Computed values

r2SCAN meta-GGA gives Cu$_2$NiCo [R3m] a formation energy of 0.05 eV/atom.
r2SCAN meta-GGA gives Sc2FeRh5B2 [P4/mbm] a formation energy of -0.81 eV/atom.
r2SCAN meta-GGA gives AgMgS$_2$O$_8$ [P-1] a formation energy of -1.51 eV/atom.
r²SCAN+rVV10 gives Pu$_2$In$_2$Br$_7$ [Cmmm] a formation energy of -1.48 eV/atom.
r²SCAN+rVV10 gives UTe2Br2 [C2/m] a formation energy of -1.14 eV/atom.
r2SCAN meta-GGA predicts that SrP$_5$ [P2$_1$] has a formation energy of -0.49 eV/atom.
r2SCAN meta-GGA gives Pd$_6$Ca$_2$Ge [C2/m] a formation energy of -0.67 eV/atom.
r²SCAN+rVV10 gives InY$_2$Te$_4$ [C2/m] a formation energy of -1.23 eV/atom.